Calculated properties

Formula & Case & Functional & Remark & 2D density of O(film)···Hf(electrode) close contacts [per nm²] & d_min(O_film–Hf_electrode) [Å] & avg. contact length, film O to electrode Hf [Å] & 2D density of Zr(film)···Hf(electrode) close contacts [per nm²] & d_min(Zr_film–Hf_electrode) [Å] & avg. contact length, film Zr to electrode Hf [Å] \\
\hline
short-circuited HfN(111)/Pca2_1-ZrO₂(001)/HfN(111) heterostructure with each electrode terminated by its Hf plane & 8 cation planes thick, rock-salt HfN strained to fit the film, abrupt single-domain model, polarization counted from cubic fluorite, at the interface that the polarization points away from & r²SCAN+rVV10 & not checked against measurements; the film reconstructed here & 22.5 & 2.17 & 2.24 & 27.5 & 3.08 & 3.57 \\